Simulation summary

PBEsol gives (Mg, Hf)-codoped w-GaN with Mg on 4.17% and Hf on 4.17% of cation sites (unstressed, disorder represented by a single Ga₄₄Mg₂Hf₂N₄₈ quasirandom cell) (remark: not checked against measurements) an electromechanical coupling kt² of 2.2 %.